Calculations on NaMgYI6 [P312] (on the lattice of NaMgBiI6) with DFT (PBEsol) yield an elastic Debye temperature of 120.1 K.